tetragonal B2 Mg1 Se4 (#82) was studied in r2SCAN+rVV10, where its density equals 4.42 g/cm^3, its energy relative to competing phases equals 59 meV atom⁻¹ and its cohesive energy E_c equals 4.11 eV per atom.
rhombohedral Fe1 K2 O6 Se2 (#166) was studied in r2SCAN+U, where its density equals 3.88 g/cm^3 and its energy relative to competing phases equals 12 meV atom⁻¹.
LiAlW2Si3N8 (Pm) was studied in DFT-r2SCAN, where its density equals 6.33 g/cm^3, its energy relative to competing phases equals 36 meV atom⁻¹ and its cohesive energy E_c equals 6.03 eV per atom.
monoclinic Cd1 Pt5 Ra4 (#12) was studied in DFT-PBEsol, where its density equals 12.48 g/cm^3 and its electronic density of states at the Fermi level N(E_F) equals 0.29 per eV per atom.
Within r2SCAN+rVV10, trigonal Sb1 Se2 (#164) is found to have a density of 5.83 g/cm^3, a cohesive energy E_c of 2.92 eV per atom and an electronic density of states at the Fermi level N(E_F) of 0.523 per eV per atom.
Within DFT-r2SCAN, cubic Al2 Cr1 V1 (#225) is found to have a density of 4.45 g/cm^3, an energy relative to competing phases of 1 meV atom⁻¹, a cohesive energy E_c of 4.11 eV per atom and an electronic density of states at the Fermi level N(E_F) of 0.40 per eV per atom.
Within DFT-r2SCAN, orthorhombic B4 Cr1 Nd1 (#65) is found to have a density of 6.29 g/cm^3, an energy relative to competing phases of -24 meV atom⁻¹ and an electronic density of states at the Fermi level N(E_F) of 0.06 per eV per atom.
tetragonal H1 Mo2 N1 (#141) was studied in DFT-r2SCAN, where its density equals 9.14 g/cm^3, its cohesive energy E_c equals 4.79 eV per atom and its electronic density of states at the Fermi level N(E_F) equals 0.469 per eV per atom.
Within DFT-r2SCAN, pyrite-type germanium dioxide is found to have a density of 6.72 g/cm^3, an energy relative to competing phases of 238 meV atom⁻¹ and a cohesive energy E_c of 4.77 eV per atom. In the lab, GeO2 (phase not stated) shows a cohesive energy of 5.01 eV per atom (heats of formation). In the lab, GeO2 (tetragonal, P42/mnm) shows a density of 6.24 g/cm³.
LiZrAs (P63/mmc) was studied in DFT-r2SCAN, where its density equals 5.93 g/cm^3, its cohesive energy E_c equals 4.20 eV per atom and its electronic density of states at the Fermi level N(E_F) equals 0.316 per eV per atom.
Zn2AsCl (I-42d) was studied in r2SCAN+rVV10, where its density equals 4.38 g/cm^3, its energy relative to competing phases equals 45 meV atom⁻¹ and its cohesive energy E_c equals 2.55 eV per atom.
Within DFT-r2SCAN, BaCa2 (Fd-3m) is found to have a density of 2.26 g/cm^3 and a cohesive energy E_c of 2.04 eV per atom.